Calculated properties

Formula; Space group; Case; Theory; Remark; Electron effective mass m* [mₑ]; lab value
sodium metaphosphate; R-3c; -; LDA; -; 1.06; -
rock-salt zinc oxide; Fm-3m; -; RPBE; -; 0.20; ZnO (phase not stated): electron mass = 0.24 m_e (single crystal, bare mass, above LO phonon frequency, Faraday effect)
GeSi9; R3m; (0001)-plane biaxial strain: +3%, cell clamped out of plane; GFN1-xTB (tight binding); -; 0.38; -
PbSrHfSnO6; Pmmm; at 6 GPa; vdW-DF-cx; doubtful; 0.51; -
tetragonal lead titanate; -; [110] axis strained uniaxially by +3%; GLLB-SC; doubtful; 1.15; -
YSc4InN6; Cm; [010] axis strained uniaxially by -3%; LDA; -; 0.26; -
rubidium dichromate; C2/c; [010] axis strained uniaxially by +3%; LDA; doubtful; 6.47; -
Ga2TeSe; P6_3mc; -; vdW-DF-C09; -; 0.08; -
CdMnSe2; Cm; +2.25% uniaxial strain along [001]; PBEsol; -; 0.15; -
zirconium diselenide; -; 2D form; PBEsol; -; 0.33; -
Sc3YB2N6; Cm; -2% biaxial strain in the (100) plane; r²SCAN+rVV10; -; 1.12; -
Sn2CO6; C2; -; LDA; -; 0.35; -
high quartz (silica); -; (10-10)-plane biaxial strain: +1.5%, cell clamped out of plane; PBE+D3(BJ); -; 0.52; SiO2 (amorphous): electron mass = 0.5 m_e (film, tunnelling effective mass, thermally grown thin oxide, Fowler-Nordheim tunnelling)
Ge2SeTe; Cm; (010)-plane biaxial strain: +2%, cell clamped out of plane; PBEsol; -; 0.23; -
Pb2ZrHfO6; Cm; -; PBE; doubtful; 0.36; -
Al7As6Sb; R3m; -; PBE; -; 0.33; -
HfZrO4; Pmmn; +0.75% biaxial strain in the (001) plane; PBEsol; -; 0.87; -
In2Ga3AlN6; Cm; under biaxial strain of -3% in the (001) plane; LDA; -; 0.15; -
WMoSe4; -; 2D form, uniaxially strained by +0.75% along a shortest lattice vector; GLLB-SC; -; 0.45; -
W3MoO12; I4mm; under biaxial strain of -1% in the (001) plane; PW91; doubtful: the gap is so narrow that the bands may be inverted; 0.23; -
yttrium oxide; R-3c; -; MS2; -; 0.49; -
InGa2P3; R3; under 1.5 GPa; PBE; -; 0.11; -
In2Ga2SSe3; P3m1; -; PBE+D3(BJ); -; 0.10; -
WMoSe2Te2; P-6m2; -; r²SCAN+rVV10; -; 0.68; -